When Ti8Al4C3O in P63/mmc is calculated with r2SCAN meta-GGA, the modulus of rigidity is 122 GPa and the Young modulus is 289 GPa. When MgTi3N4 in Cmmm is calculated with r2SCAN meta-GGA, the modulus of rigidity is 200.2 GPa and the Young modulus is 478 GPa. We ran r2SCAN meta-GGA on wurtzite-derived Zn2PN3 and found that its modulus of rigidity is 105 GPa and its Young modulus is 266 GPa. When Ti5Ge3 in #193 is calculated with r2SCAN meta-GGA, the modulus of rigidity is 89 GPa and the Young modulus is 220 GPa. When Ti5CuSb3 in P63/mcm is calculated with r2SCAN meta-GGA, the modulus of rigidity is 77 GPa and the Young modulus is 192 GPa. We ran r2SCAN meta-GGA on OsLa2LiO6 in #14 and found that its modulus of rigidity is 57 GPa and its Young modulus is 146 GPa. When GaCdSbTe in #29 is calculated with r²SCAN+rVV10, the modulus of rigidity is 22 GPa and the Young modulus is 56 GPa. We ran r2SCAN meta-GGA on ULi4O5 in #87 and found that its modulus of rigidity is 55 GPa and its Young modulus is 137 GPa. We ran r2SCAN meta-GGA on RhGdTe in #216 and found that its modulus of rigidity is 46 GPa and its Young modulus is 120 GPa. When GaLaTe2 in #166 is calculated with r2SCAN meta-GGA, the modulus of rigidity is 19 GPa and the Young modulus is 47 GPa. We ran r2SCAN meta-GGA on BaSi2O5 in Cmce and found that its modulus of rigidity is 37 GPa and its Young modulus is 100 GPa. When Al4Fe2O9 in #165 is calculated with r²SCAN+U, the modulus of rigidity is 132 GPa and the Young modulus is 334 GPa. We ran r²SCAN+rVV10 on Bi5HfLa3 in #193 and found that its modulus of rigidity is 33 GPa and its Young modulus is 84 GPa. When YSc3Ni4 in R-3m is calculated with r2SCAN meta-GGA, the modulus of rigidity is 35 GPa and the Young modulus is 94 GPa. When AgSrAs in #194 is calculated with r2SCAN meta-GGA, the modulus of rigidity is 35 GPa and the Young modulus is 87 GPa. We ran r2SCAN meta-GGA on Zn4Ge2O10 in #44 and found that its modulus of rigidity is 27 GPa and its Young modulus is 74 GPa. When PdMn3S6 in #12 is calculated with r2SCAN meta-GGA, the modulus of rigidity is 26 GPa and the Young modulus is 69 GPa. When Tm3N2S in #164 is calculated with r2SCAN meta-GGA, the modulus of rigidity is 110 GPa and the Young modulus is 266 GPa. When V4Ni2O9 in #1 is calculated with r²SCAN+U, the modulus of rigidity is 89 GPa and the Young modulus is 234 GPa. We ran DFT (PBEsol) on Ta2Ru3Pd3 in Pmmm and found that its modulus of rigidity is 142 GPa and its Young modulus is 363 GPa. When W2HfO8 in #15 is calculated with r²SCAN+rVV10, the modulus of rigidity is 54 GPa and the Young modulus is 142 GPa. When ScZrN2 in R-3m is calculated with r2SCAN meta-GGA, the modulus of rigidity is 174 GPa and the Young modulus is 419 GPa. We ran r2SCAN meta-GGA on Tl7Tm in #225 and found that its modulus of rigidity is 11 GPa and its Young modulus is 31 GPa. We ran r²SCAN+U on SrCoRuO3(O2) in P21/c and found that its modulus of rigidity is 52 GPa and its Young modulus is 136 GPa. When strontianite (SrCO3) in Pnma is calculated with r2SCAN meta-GGA, the modulus of rigidity is 33 GPa and the Young modulus is 85 GPa. In the lab, it shows a shear modulus of 32 GPa (strontianite (aragonite type), single crystal, 298 K, from single-crystal stiffnesses, Brillouin spectroscopy). When LaBiSb in P4/nmm is calculated with r²SCAN+rVV10, the modulus of rigidity is 19 GPa and the Young modulus is 51 GPa. We ran r²SCAN+rVV10 on Tl2BaTe2 in P-3m1 and found that its modulus of rigidity is 8 GPa and its Young modulus is 22 GPa. We ran r2SCAN meta-GGA on CuZn2AlTe4 in I-42m and found that its modulus of rigidity is 26 GPa and its Young modulus is 67 GPa. We ran r2SCAN meta-GGA on V2CaO6 in #12 and found that its modulus of rigidity is 43 GPa and its Young modulus is 106 GPa. We ran r²SCAN+rVV10 on RbBS2 in #167 and found that its modulus of rigidity is 5 GPa and its Young modulus is 14 GPa. When Ba2MgCoCr2F14 in C2/c is calculated with r²SCAN+U, the modulus of rigidity is 23 GPa and the Young modulus is 62 GPa. When BiGd3O3 in #12 is calculated with r2SCAN meta-GGA, the modulus of rigidity is 44 GPa and the Young modulus is 114 GPa.